formula & space group & theory & lowest optical phonon at the zone centre (negative if imaginary) [cm⁻¹] \\
\hline
Zr$_{12}$MnCoTe$_4$ & P$\bar{6}$2m, No. 189 & SevenNet-0 (machine-learned potential) & 43.18 \\